First-principles data

α-cristobalite SiO₂(101) surface with a single-silanol density of 4.9 nm⁻², reaction O-AlMe2* + O3 → O-AlMe(OOOMe)* (oxidant's insertion; following O-H* + AlMe3 → O-AlMe2* + CH4; the grafted Al is bonded to one O and one OH of the surface), 1.63 nm² cell by transition-state theory on r²SCAN+rVV10 (remark: not checked against measurements; a barrierless path may exist; a lower path may exist; one determinant describes ozone poorly; the surface has already gained unpaired spins) → log10 of the rate constant of crossing the barrier in s⁻¹ (from the adsorbed state, 100 °C) 11.0, log10 of the rate constant of crossing the barrier in s⁻¹ (from the adsorbed state, 200 °C) 11.2, log10 of the rate constant of crossing the barrier in s⁻¹ (from the adsorbed state, 300 °C) 11.3, log10 of the rate constant of crossing the barrier in s⁻¹ (from the adsorbed state, 400 °C) 11.4